- Pd7Mn (space group Fm-3m): WC (remark: not the ground state) near-Fermi-level density of states (DOS, window half-width ≈ 0.2 eV) 1.322 states/eV per atom, largest atomic spin magnetic moment 4.238 μB
- SnAlPt5 (space group P4/mmm): DFT-HSE06 near-Fermi-level density of states (DOS, window half-width ≈ 0.2 eV) 0.320 states/eV per atom, modulus of rigidity (Hill average) 75.92 GPa, modulus of elasticity (Hill average) 202.3 GPa, elastic tensor component C11 263.8 GPa, elastic tensor component C12 170.2 GPa, elastic tensor component C13 168.1 GPa
- LaBaN4 (space group C2): DFT-PBEsol V/N 15.7 Å³/atom
- ordered GaTe0.5Se0.5 (space group R3m): MACE-MPA-0+D3(BJ) (machine-learned potential) elastic tensor component C44 12.85 GPa, Poisson's ratio from the Hill-averaged bulk and shear moduli 0.259
- Zn2VNb3C2 (space group P3m1): DFT-HSE06 calculated bandgap energy 0.00 eV
- AuSr2P (space group R3m): DFT-PBEsol (remark: doubtful) hole eff. mass (directional harmonic avg.) 1.597 m₀
- silver gallium telluride (AgGaTe2) (space group R3m): DFT-HSE06 heat of formation -0.29 eV/atom; vs measured: AgGaTe2 (I-42d): formation enthalpy -140.2 kJ/mol
- AgMo3 (space group P2/m): DFT-HSE06 calculated bandgap energy 0.00 eV